alpha-Al2O3 in R-3c, Ru on Al's site, charge 0, spin 1/2, about C3 symmetry, nucleus: O with 4 Al at 1.84 to 1.98 Å, 3.84 Å from the atom with the most spin, mean of 3 alike / DD-PBE0 on HSE06 geometries / isotropic ¹⁷O hyperfine coupling a -1.19 MHz / axial ¹⁷O hyperfine coupling b (A∥ = a + 2b) -0.39 MHz / quadrupole coupling eQVzz/h of ¹⁷O 2.29 MHz / net spin on the atom (in its Voronoi cell) 0.001 electrons
monoclinic zirconia, Ta-Sc pair (Ta_Zr–Sc_Zr), charge +1, spin 1/2, about C1 symmetry, nucleus: O with 3 Zr at 2.05 to 2.20 Å, 2.71 Å from the atom with the most spin / r2SCAN on HSE06 geometries (remark: in a test radical the isotropic part was over 25% off the all-electron value) / isotropic ¹⁷O hyperfine coupling a -13.5 MHz / axial ¹⁷O hyperfine coupling b (A∥ = a + 2b) -12.0 MHz
alpha-quartz silica in P3_221, S-Ge pair (S_O–Ge_Si), charge +1, spin 1/2, about C1 symmetry, nucleus: O with 2 Si at 1.62 to 1.63 Å, 3.04 Å from the atom with the most spin / PBEsol on HSE06 geometries / isotropic ¹⁷O hyperfine coupling a -11.9 MHz / axial ¹⁷O hyperfine coupling b (A∥ = a + 2b) -6.84 MHz / quadrupole coupling eQVzz/h of ¹⁷O -4.88 MHz / net spin on the atom (in its Voronoi cell) 0.045 electrons
hafnium oxide in Pca2_1, vacancy-Al pair (V_O–Al_Hf), charge +2, spin 1/2, on the O site with 4 Hf at a mean 2.18 Å, about C1 symmetry, nucleus: O with 1 Al at 1.93 Å and 2 Hf at 2.32 to 2.50 Å, with the most spin / DD-PBE0 on HSE06 geometries (remark: the electron may be partly the host's own) / isotropic ¹⁷O hyperfine coupling a -43.8 MHz / axial ¹⁷O hyperfine coupling b (A∥ = a + 2b) -113 MHz / quadrupole coupling eQVzz/h of ¹⁷O -11.9 MHz / net spin on the atom (in its Voronoi cell) 0.733 electrons
monoclinic gallium oxide, vacancy-C pair (V_O–C_O), charge -1, spin 1/2, on the O site with 3 Ga at a mean 1.91 Å and the O site with 4 Ga at a mean 2.01 Å, about Cs symmetry, nucleus: O with 3 Ga at 1.84 to 1.94 Å, 3.27 Å from the atom with the most spin, mean of 2 alike / r2SCAN on HSE06 geometries (remark: this charge is never the stable one; in a test radical the isotropic part was over 25% off the all-electron value) / isotropic ¹⁷O hyperfine coupling a -13.1 MHz / axial ¹⁷O hyperfine coupling b (A∥ = a + 2b) -2.40 MHz
magnesium oxide in Fm-3m, Ni replacing Mg (Ni_Mg), charge 0, spin 1, about Oh symmetry, nucleus: O with 5 Mg at 2.10 Å and 1 Ni at 2.11 Å, 2.11 Å from the atom with the most spin, mean of 6 alike / PBEsol on HSE06 geometries / isotropic ¹⁷O hyperfine coupling a -19.0 MHz / axial ¹⁷O hyperfine coupling b (A∥ = a + 2b) -6.49 MHz / quadrupole coupling eQVzz/h of ¹⁷O -2.10 MHz / net spin on the atom (in its Voronoi cell) 0.068 electrons
ordered Hf0.5Zr0.5O2 in Pc, Co replacing Hf (Co_Hf), polar orthorhombic phase, Hf and Zr in alternate (001) planes, charge 0, spin 5/2, about C1 symmetry, nucleus: O with 1 Hf at 2.02 Å, 1 Co at 2.09 Å and 1 Zr at 2.12 Å, 2.09 Å from the atom with the most spin / r2SCAN on HSE06 geometries (remark: a lower, rearranged state exists; in a test radical the isotropic part was over 25% off the all-electron value) / isotropic ¹⁷O hyperfine coupling a -13.0 MHz / axial ¹⁷O hyperfine coupling b (A∥ = a + 2b) -3.93 MHz
wurtzite zinc oxide in P6_3mc, N-Cu pair (N_O–Cu_Zn), charge -1, spin 1/2, about C3v symmetry, nucleus: O with 4 Zn at 1.95 to 2.03 Å, 4.91 Å from the atom with the most spin, mean of 3 alike / HSE06 / isotropic ¹⁷O hyperfine coupling a -5.50 MHz / axial ¹⁷O hyperfine coupling b (A∥ = a + 2b) -0.93 MHz / quadrupole coupling eQVzz/h of ¹⁷O 0.56 MHz / field-gradient asymmetry η 0.16 / net spin on the atom (in its Voronoi cell) 0.005 electrons / net s spin on the atom (in its PAW sphere) 0.001 electrons
hexagonal La2O3 in P-3m1, Mn on La's site, charge +1, spin 3/2, about Cs symmetry, nucleus: O with 1 Mn at 1.76 Å and 3 La at 2.41 to 2.44 Å, 1.76 Å from the atom with the most spin / PBEsol on HSE06 geometries (remark: this charge is never the stable one) / isotropic ¹⁷O hyperfine coupling a -0.94 MHz / axial ¹⁷O hyperfine coupling b (A∥ = a + 2b) 5.54 MHz / quadrupole coupling eQVzz/h of ¹⁷O -5.32 MHz / net spin on the atom (in its Voronoi cell) 0.071 electrons
cubic yttrium oxide, Si replacing Y (Si_Y), charge +2, spin 1/2, on the Y site with 6 O at a mean 2.28 Å, about C1 symmetry, nucleus: O with 3 Y at 2.23 to 2.34 Å, with the most spin / r2SCAN on HSE06 geometries (remark: in a test radical the isotropic part was over 25% off the all-electron value) / isotropic ¹⁷O hyperfine coupling a -86.1 MHz / axial ¹⁷O hyperfine coupling b (A∥ = a + 2b) -111 MHz
argutite (germanium dioxide), Rh replacing Ge (Rh_Ge), charge +1, spin 1, about D2h symmetry, nucleus: O with 2 Ge at 1.90 to 1.91 Å and 1 Rh at 1.92 Å, 1.92 Å from the atom with the most spin, mean of 2 alike / DD-PBE0 on HSE06 geometries / isotropic ¹⁷O hyperfine coupling a -3.09 MHz / axial ¹⁷O hyperfine coupling b (A∥ = a + 2b) -7.50 MHz / quadrupole coupling eQVzz/h of ¹⁷O 7.17 MHz / net spin on the atom (in its Voronoi cell) 0.104 electrons
ZrSiO4 in I41/amd, Y on Zr's site, charge 0, spin 1/2, about C1 symmetry, nucleus: O with 1 Si at 1.64 Å and 2 Zr at 2.16 to 2.28 Å, 2.69 Å from the atom with the most spin / HSE06 (remark: the defect's images may have set the spin's place) / isotropic ¹⁷O hyperfine coupling a -4.91 MHz / axial ¹⁷O hyperfine coupling b (A∥ = a + 2b) -2.56 MHz / quadrupole coupling eQVzz/h of ¹⁷O 3.27 MHz / field-gradient asymmetry η 0.81 / net spin on the atom (in its Voronoi cell) 0.013 electrons / net s spin on the atom (in its PAW sphere) 0.001 electrons
tetragonal strontium titanate in I4/mcm, Ru replacing Ti (Ru_Ti), charge +2, spin 1, about C1 symmetry, nucleus: O with 1 Ti at 1.96 Å, 1 Ru at 1.97 Å and 2 Sr at 2.72 to 2.76 Å, 1.97 Å from the atom with the most spin / PBEsol on HSE06 geometries (remark: some of the distortion may be the host's own) / isotropic ¹⁷O hyperfine coupling a 0.35 MHz / axial ¹⁷O hyperfine coupling b (A∥ = a + 2b) 3.31 MHz / quadrupole coupling eQVzz/h of ¹⁷O -3.67 MHz / net spin on the atom (in its Voronoi cell) 0.092 electrons
rutile (titanium dioxide), Ru replacing Ti (Ru_Ti), charge 0, spin 1, about D2h symmetry, nucleus: O with 2 Ti at 1.91 to 1.97 Å and 1 Ru at 2.00 Å, 2.0 Å from the atom with the most spin, mean of 4 alike / DD-PBE0 on HSE06 geometries / isotropic ¹⁷O hyperfine coupling a -1.34 MHz / axial ¹⁷O hyperfine coupling b (A∥ = a + 2b) -4.89 MHz / quadrupole coupling eQVzz/h of ¹⁷O -3.72 MHz / net spin on the atom (in its Voronoi cell) 0.051 electrons
bixbyite indium oxide in Ia-3, Se replacing O (Se_O), charge +1, spin 1/2, about C1 symmetry, nucleus: O with 4 In at 2.17 to 2.26 Å, 3.31 Å from the atom with the most spin / DD-PBE0 on HSE06 geometries (remark: this charge is never the stable one) / isotropic ¹⁷O hyperfine coupling a -16.0 MHz / axial ¹⁷O hyperfine coupling b (A∥ = a + 2b) -6.04 MHz / quadrupole coupling eQVzz/h of ¹⁷O 2.27 MHz / net spin on the atom (in its Voronoi cell) 0.037 electrons